First-principles data

## CoPt (space group P4/nmm), (001) face, 21.7 Å thick
DFT (LDA) results
net magnetization: 1.0 Bohr magnetons per atom

## Ba$_{2}$ScO$_{4}$ (space group I4/mmm)
DFT (PBEsol) results
atomic volume: 16 Å^3/atom

## Hf$_{2}$Ge (space group I4/mcm), Ru substituting for Hf, 1 in every 16 substituted
r2SCAN+SOC results
remark: doubtful: it includes the strain energy of another functional's geometry
substitutional energy: 1.4 eV

## ZrS (zirconium monosulfide) (space group P4/nmm), Na substituting for Zr, 1 in every 16 substituted
hybrid DFT (HSE06) results
remark: doubtful: it includes the strain energy of another functional's geometry
substitutional energy: 0.3 eV

## TaNbW$_{2}$ (space group Fm-3m), (110) face, 11.3 Å thick
r2SCAN+SOC results
γ$_{surf}$: 3.0 J m⁻²

## CaP$_{2}$N$_{4}$ (space group Cc), Mo substituting for P (site 2 of 2), 1 in every 8 substituted
r2SCAN+D3(BJ) results
remark: doubtful: differences from other cells or methods may come from unequal k-meshes, smearings or other settings
max. atomic spin moment m$_{s}$: 0.465 μ_B

## Ca$_{6}$Pd$_{2}$Ge (space group P31m), Ag substituting for Pd, 1 in every 6 substituted
DFT (r2SCAN) results
cell length a: 7.870 angstrom
cell parameter along the c axis: 4.680 angstrom
doped-site bond distance d$_{avg}$, averaged over the 9 nearest neighbours: 3.270 angstrom
volumetric strain based on volume per atom: 1.198 %

## Zn$_{3}$V$_{2}$O$_{8}$ (zinc orthovanadate) (space group Cmce), Ca substituting for vanadium, 1 in every 4 substituted
BEEF-vdW results
remark: doubtful: it includes the strain energy of another functional's geometry
substitutional energy: 5.7 eV

## Al$_{2}$Ga$_{4}$SeS$_{5}$ (space group Cm)
HSE06+D3 results
atomic volume: 23 Å^3/atom

## D022-TiNi$_{3}$, (100) face, 3.5 Å thick
DFT (PBEsol) results
electron work function: 4.3 eV

## NiPtAl$_{2}$O$_{8}$ (space group Pmmm)
DFT (r2SCAN) results
atomic volume: 9 Å^3/atom

## ScPdSi (space group Pnma), (001) face, 7.5 Å thick
SevenNet-l3i5 (machine-learned potential) results
γ$_{surf}$: 1.6 J m⁻²

## CaLa2Ru (space group C2/m), (100) surface, 12.6 Å film
rev-vdW-DF2 results
mean density of states in a window of roughly ±0.2 eV centred on E$_{F}$: 0.770 states/eV per atom

## In$_{2}$O$_{3}$ (indium oxide) (space group Pbcn), (010) face, 8.3 Å thick
HSE06@PBE results
calculated energy band gap: 1.6 eV
expt.: In2O3 (Ia-3): optical gap 3.75 eV (direct, undoped)

## Ga$_{7}$AlAs$_{8}$ (space group Fmm2), Zn substituting for Ga (site 2 of 3), 1 in every 14 substituted
DFT (PBEsol) results
remark: doubtful
substitutional energy: 0.6 eV

## Y2ZrZn3 (space group P-3m1), (10-10) surface, 8.4 Å film
HISS results
mean density of states in a window of roughly ±0.2 eV centred on E$_{F}$: 0.728 states/eV per atom

## Hf$_{3}$TiC$_{2}$N$_{2}$ (space group C2/m), neutral N interstitial, supercell of 48 atoms
hybrid DFT (HSE06) results
mean density of states in a window of roughly ±0.4 eV centred on E$_{F}$: 0.229 states/eV per atom

## rock-salt lead selenide, Na substituting for Pb, with 12.5% sodium
DFT (r2SCAN) results
cell length a: 6.116 angstrom
doped-site bond distance d$_{avg}$, averaged over the 6 nearest neighbours: 3.034 angstrom
volumetric strain based on volume per atom: -2.964 %

## In$_{6}$Ga (space group C2/m), Si substituting for In (next to 2 Ga and 10 In), 1 in every 24 substituted
DFT (r2SCAN) results
remark: doubtful
mean density of states in a window of roughly ±0.4 eV centred on E$_{F}$: 0.394 states/eV per atom

## Cd$_{2}$SnSiAs$_{4}$ (space group I-4)
PET-OMat-S (machine-learned potential) results
remark: without LO-TO splitting
highest phonon wavenumber at q = 0 (without LO–TO splitting): 352 1/cm

## WTi2O6, (10-10) film, about 13 Å thick (on the ordered crystal's own axes), with V for the outermost Ti
HISS results
net magnetization: 0.3 Bohr magnetons per atom

## Sb$_{4}$STe$_{5}$ (space group Cm), freestanding sheet, N = 2 layers
r2SCAN+D4 results
remark: doubtful
valence band maximum below the vacuum level: 4.7 eV

## Ba2AgAuSb2 (space group P-6m2)
DFT (r2SCAN) results
mean density of states in a window of roughly ±0.4 eV centred on E$_{F}$: 0.076 states/eV per atom

## ThZn$_{4}$ (space group I4/mmm), (100) face, 8.4 Å thick
DFT (PBEsol) results
γ$_{surf}$: 1.5 J m⁻²